{"compound": "V₅Sb₄", "space_group": "I4/m", "system": "(110) face, 13.8 Å slab", "method": "r²SCAN", "work function [eV]": 4.42}
{"compound": "Zn₆Ag₃Au₂", "space_group": "C2/m", "system": "(100) face, 18.7 Å slab", "method": "PBEsol", "work function [eV]": 4.50}
{"compound": "Al₅Co₄Fe", "space_group": "P4/mmm", "system": "(110) face, 4.0 Å slab", "method": "PBEsol", "work function [eV]": 4.71}
{"compound": "U2N3", "space_group": "P-3m1", "system": "(0001) surface, 11.3 Å film", "method": "LDA", "work function [eV]": 4.23}
{"compound": "CoCuInBi", "space_group": "Pmc21", "system": "(110) surface, 16.1 Å film", "method": "r²SCAN", "remark": "doubtful", "work function [eV]": 4.21}
{"compound": "AgBrCl", "system": "ultrathin sheet", "method": "r2SCAN+D3(BJ)-ATM", "remark": "doubtful", "work function [eV]": 6.50}
{"compound": "Al₂Ta₃", "space_group": "P4/mbm", "system": "(100) face, 17.3 Å slab", "method": "WC", "work function [eV]": 4.36}
{"compound": "Pd₂Ca₃As₄", "space_group": "C2/m", "system": "(110) face, 8.1 Å slab", "method": "HSE12s+SOC", "work function [eV]": 3.78}